According to harmonic transition-state theory on r²SCAN+rVV10//rev-vdW-DF2, the reaction CHCHCHCHCCHC* + O* → CCHCHCHCCHC* + OH* on Rh(111) (remark: the same calculation in rev-vdW-DF2 missed its lab check on barriers; the slab's lower magnetic state isn't used) has a log10 of the forward reaction rate per site in s⁻¹ at unit coverages and 200 °C of -0.8, a log10 of the forward reaction rate per site in s⁻¹ at unit coverages and 300 °C of 1.7, a log10 of the forward reaction rate per site in s⁻¹ at unit coverages and 400 °C of 3.5 and a log10(k_rev/s⁻¹) at 300 °C, per site at unit coverages of 1.2.

At the harmonic transition-state theory on RPBE//rev-vdW-DF2 level, the elementary step NH3* → NH2* + H* on N(CH3)2-covered Mo(110) with 4.5 preadsorbed N(CH3)2 per nm² (1.12 nm² surface supercell) (remark: the layer rearranges into a higher form than its reference, and a lower one may exist; the barrier may be too high, as the path starts above the reactants' lowest state; the reactant is unbound in this method, so this means little) shows a log10(k1/s⁻¹), forward step, T = 200 °C of 4.2, a log10(k1/s⁻¹), forward step, T = 300 °C of 5.6 and a log10(k1/s⁻¹), forward step, T = 400 °C of 6.5.

At the harmonic transition-state theory on r²SCAN+rVV10//rev-vdW-DF2 level, the reaction CH3NC(CH2)NCH* → CH3NCCH2* + HCN* on Ru(10-11) (remark: the same calculation in rev-vdW-DF2 missed its lab check on barriers) shows a log10(k1/s⁻¹), forward step, T = 200 °C of 7.4, a log10(k1/s⁻¹), forward step, T = 300 °C of 8.5, a log10(k1/s⁻¹), forward step, T = 400 °C of 9.3 and a log10(k_rev/s⁻¹) at 300 °C, per site at unit coverages of -1.1.

At the harmonic transition-state theory on RPBE//rev-vdW-DF2 level, the fragmentation of adsorbed SiI2CH3 into CH3 and SiI2 adspecies on Si-terminated TiSi2(111), Strukturbericht C54 shows a log10(k1/s⁻¹), forward step, T = 200 °C of 2.8, a log10(k1/s⁻¹), forward step, T = 300 °C of 4.5, a log10(k1/s⁻¹), forward step, T = 400 °C of 5.8 and a log10(k_rev/s⁻¹) at 300 °C, per site at unit coverages of 7.2.

According to harmonic transition-state theory on RPBE//rev-vdW-DF2, surface decomposition of CO2* to CO* + O* on the Si termination of tetragonal-phase MoSi2(112) has a log10(k1/s⁻¹), forward step, T = 200 °C of 7.6, a log10(k1/s⁻¹), forward step, T = 300 °C of 8.8, a log10(k1/s⁻¹), forward step, T = 400 °C of 9.6, a log10(k_rev/s⁻¹) at 300 °C, per site at unit coverages of 8.1 and a log10 of the reaction probability per gas-surface collision at 300 °C of -7.1.

According to harmonic transition-state theory on RPBE//rev-vdW-DF2, the reaction Ta(NH3)* → Ta(NH2)* + H* on N-terminated ε-TaN(10-11) (remark: the barrier may be too low, as DFT didn't follow the whole path) has a log10(k1/s⁻¹), forward step, T = 200 °C of 10.1, a log10(k1/s⁻¹), forward step, T = 300 °C of 10.5, a log10(k1/s⁻¹), forward step, T = 400 °C of 10.8 and a log10(k_rev/s⁻¹) at 300 °C, per site at unit coverages of 0.6.

According to harmonic transition-state theory on r²SCAN+rVV10//rev-vdW-DF2, Al(C2H5)Br* → AlBr* + C2H5* on Al-terminated Al3Ta(110) (remark: the same calculation in rev-vdW-DF2 missed its lab check on barriers; the saddle has no imaginary mode on a rigid slab) has a log10(k1/s⁻¹), forward step, T = 200 °C of 2.6, a log10(k1/s⁻¹), forward step, T = 300 °C of 4.3 and a log10(k1/s⁻¹), forward step, T = 400 °C of 5.4.

According to harmonic transition-state theory on rev-vdW-DF2, Al(Me-amd)(CH3)2* → Al(Me-amd)(CH3)* + CH3* on the Al/Co-terminated CoAl(110) surface (Me-amd: N,N'-dimethylacetamidinate) (remark: this method missed its lab check on barriers; a bond is so stretched that an adsorbate may be little more than its pieces) has a log10(k1/s⁻¹), forward step, T = 200 °C of 10.1, a log10(k1/s⁻¹), forward step, T = 300 °C of 10.7 and a log10(k1/s⁻¹), forward step, T = 400 °C of 11.1.

At the harmonic transition-state theory on rev-vdW-DF2 level, the reaction Co(CO)3(NO)* → Co(CO)3* + NO* on Si-terminated CoSi2(111) precovered with 3.6 CO per nm² (1.12 nm² surface supercell) (remark: this method missed its lab check on clean surfaces' barriers; the path may rise further; only an estimate, as no saddle converged; may be too fast, as any rise to the separated fragments isn't counted) shows a log10(k1/s⁻¹), forward step, T = 200 °C of 1.8, a log10(k1/s⁻¹), forward step, T = 300 °C of 3.4, a log10(k1/s⁻¹), forward step, T = 400 °C of 4.5 and a log10 of the unblocked reaction probability per gas-surface encounter at 300 °C (no blocking by the layer) of -9.8.

According to harmonic transition-state theory on rev-vdW-DF2, the loss of one H atom from adsorbed CHOH to the N/Ti-terminated TiN(100) surface, leaving COH* and H* (remark: this method missed its lab check on barriers) has a log10(k1/s⁻¹), forward step, T = 200 °C of 1.6, a log10(k1/s⁻¹), forward step, T = 300 °C of 3.7, a log10(k1/s⁻¹), forward step, T = 400 °C of 5.2 and a log10(k_rev/s⁻¹) at 300 °C, per site at unit coverages of 11.0.

According to harmonic transition-state theory on optB88-vdW//rev-vdW-DF2, the loss of one H atom from adsorbed Rh(CH2CHCH2)(CO)2 to the Al/Rh-terminated RhAl(110) surface, leaving Rh(CH2CHCH)(CO)2* and H* (remark: the same calculation in rev-vdW-DF2 missed its lab check on barriers) has a log10(k1/s⁻¹), forward step, T = 200 °C of 2.1, a log10(k1/s⁻¹), forward step, T = 300 °C of 4.1, a log10(k1/s⁻¹), forward step, T = 400 °C of 5.4, a log10(k_rev/s⁻¹) at 300 °C, per site at unit coverages of 4.0 and a log10 of the reaction probability per gas-surface collision at 300 °C of 0.0.

According to harmonic transition-state theory on optB88-vdW//rev-vdW-DF2, the reaction Ni(CH3NC(CH3)NCH2)* → Ni* + CH3NC(CH3)NCH2* on Ni-terminated δ-Ni2Si(100) (axes b < a < c) (remark: the same calculation in rev-vdW-DF2 missed its lab check on barriers) has a log10(k1/s⁻¹), forward step, T = 200 °C of 9.9, a log10(k1/s⁻¹), forward step, T = 300 °C of 10.4, a log10(k1/s⁻¹), forward step, T = 400 °C of 10.8 and a log10(k_rev/s⁻¹) at 300 °C, per site at unit coverages of 9.4.

At the harmonic transition-state theory on RPBE//rev-vdW-DF2 level, the reaction C2H5* → CH3CH* + H* on Si-terminated Mo5Si3(110) (remark: the barrier may be too low, as DFT didn't follow the whole path) shows a log10(k1/s⁻¹), forward step, T = 200 °C of 3.4, a log10(k1/s⁻¹), forward step, T = 300 °C of 5.0, a log10(k1/s⁻¹), forward step, T = 400 °C of 6.1 and a log10(k_rev/s⁻¹) at 300 °C, per site at unit coverages of 4.5.

At the harmonic transition-state theory on r²SCAN+rVV10//rev-vdW-DF2 level, the reaction Al(N(CH3)2)(acac)* → Al(N(CH3)2)* + acac* on Al-terminated RuAl(100) (acac: acetylacetonate) (remark: the same calculation in rev-vdW-DF2 missed its lab check on barriers) shows a log10(k1/s⁻¹), forward step, T = 200 °C of -10.1, a log10(k1/s⁻¹), forward step, T = 300 °C of -6.0, a log10(k1/s⁻¹), forward step, T = 400 °C of -3.0 and a log10(k_rev/s⁻¹) at 300 °C, per site at unit coverages of 9.9.

According to harmonic transition-state theory on r²SCAN+rVV10//rev-vdW-DF2, the reaction CH* + O* → OH* + C* on Ir(211) (remark: the same calculation in rev-vdW-DF2 missed its lab check on barriers) has a log10 of the forward reaction rate per site in s⁻¹ at unit coverages and 200 °C of -0.1, a log10 of the forward reaction rate per site in s⁻¹ at unit coverages and 300 °C of 2.2, a log10 of the forward reaction rate per site in s⁻¹ at unit coverages and 400 °C of 3.8 and a log10(k_rev/s⁻¹) at 300 °C, per site at unit coverages of 4.3.

At the harmonic transition-state theory on rev-vdW-DF2 level, NH2NH* dissociation into NH2* and NH* on the Hf/N-terminated HfN(100) surface (remark: this method missed its lab check on barriers; the program warned about an electronic state) shows a log10(k1/s⁻¹), forward step, T = 200 °C of 7.0, a log10(k1/s⁻¹), forward step, T = 300 °C of 8.2, a log10(k1/s⁻¹), forward step, T = 400 °C of 9.0 and a log10(k_rev/s⁻¹) at 300 °C, per site at unit coverages of -4.6.

At the harmonic transition-state theory on rev-vdW-DF2 level, AlH(CH3)2* + ScBr3* → AlH(CH3)2Br* + ScBr2* on Al3Sc(111) (Al/Sc termination) (remark: this method missed its lab check on barriers; the saddle is only one stage's, and another may be higher; DFT didn't follow the whole path) shows a log10 of the forward reaction rate per site in s⁻¹ at unit coverages and 200 °C of 3.8, a log10 of the forward reaction rate per site in s⁻¹ at unit coverages and 300 °C of 5.2, a log10 of the forward reaction rate per site in s⁻¹ at unit coverages and 400 °C of 6.2 and a log10(k_rev/s⁻¹) at 300 °C, per site at unit coverages of 12.6.

According to harmonic transition-state theory on RPBE//rev-vdW-DF2, the surface reaction HCOOH(ads) + O(ads) → HCOO(ads) + OH(ads) on W(110) has a log10 of the forward reaction rate per site in s⁻¹ at unit coverages and 200 °C of 8.9, a log10 of the forward reaction rate per site in s⁻¹ at unit coverages and 300 °C of 9.6, a log10 of the forward reaction rate per site in s⁻¹ at unit coverages and 400 °C of 10.1 and a log10(k_rev/s⁻¹) at 300 °C, per site at unit coverages of 11.9.

At the harmonic transition-state theory on r²SCAN+rVV10//rev-vdW-DF2 level, the dissociation of adsorbed C2H2 into adsorbed CHC and H on Ni/Si-terminated NiSi(010) (b < a < c setting) (remark: the same calculation in rev-vdW-DF2 missed its lab check on barriers) shows a log10(k1/s⁻¹), forward step, T = 200 °C of -1.6, a log10(k1/s⁻¹), forward step, T = 300 °C of 1.0, a log10(k1/s⁻¹), forward step, T = 400 °C of 2.8, a log10(k_rev/s⁻¹) at 300 °C, per site at unit coverages of 5.5 and a log10 of the reaction probability per gas-surface collision at 300 °C of 0.0.

At the harmonic transition-state theory on rev-vdW-DF2 level, the loss of one H atom from adsorbed CH3CHCH to the Al/Ir-terminated IrAl(110) surface, leaving CH2CHCH* and H* (remark: this method missed its lab check on barriers) shows a log10(k1/s⁻¹), forward step, T = 200 °C of 3.8, a log10(k1/s⁻¹), forward step, T = 300 °C of 5.4, a log10(k1/s⁻¹), forward step, T = 400 °C of 6.5 and a log10(k_rev/s⁻¹) at 300 °C, per site at unit coverages of 4.6.

At the harmonic transition-state theory on r²SCAN+rVV10//rev-vdW-DF2 level, the loss of one H atom from adsorbed SiH3I to the Si/Ti-terminated Ti5Si3(0001) surface, leaving SiH2I* and H* (remark: the same calculation in rev-vdW-DF2 missed its lab check on barriers; run without spin, with rev-vdW-DF2's change with spin added; the program warned about an electronic state; an adsorbate has partly split; the barrier may be too low, as DFT didn't follow the whole path; it probably has a faster way to split) shows a log10(k1/s⁻¹), forward step, T = 200 °C of 9.7, a log10(k1/s⁻¹), forward step, T = 300 °C of 10.3 and a log10(k1/s⁻¹), forward step, T = 400 °C of 10.8.

At the harmonic transition-state theory on optB88-vdW//rev-vdW-DF2 level, the reaction IrCp(CO)2* + H* → Ir(CO)2* + CpH* on Si-terminated IrSi(011) (axes b < a < c) (remark: the same calculation in rev-vdW-DF2 missed its lab check on barriers; the saddle is only one stage's, and another may be higher; DFT didn't follow the whole path; an earlier saddle may be higher) shows a log10 of the forward reaction rate per site in s⁻¹ at unit coverages and 200 °C of 2.4, a log10 of the forward reaction rate per site in s⁻¹ at unit coverages and 300 °C of 4.2, a log10 of the forward reaction rate per site in s⁻¹ at unit coverages and 400 °C of 5.4 and a log10(k_rev/s⁻¹) at 300 °C, per site at unit coverages of -8.2.

According to harmonic transition-state theory on optB88-vdW//rev-vdW-DF2, cyclo[CH(SiI2)CHCHCHCH]* ⟶ (Cp)* + SiI2* on Mo3Si(110) with Si termination (remark: the same calculation in rev-vdW-DF2 missed its lab check on barriers; the barrier may be too low, as DFT didn't follow the whole path; the barrier may be far too high, as the path may not begin at the reactant's lowest pose) has a log10(k1/s⁻¹), forward step, T = 200 °C of 3.0, a log10(k1/s⁻¹), forward step, T = 300 °C of 4.9, a log10(k1/s⁻¹), forward step, T = 400 °C of 6.2 and a log10(k_rev/s⁻¹) at 300 °C, per site at unit coverages of 4.9.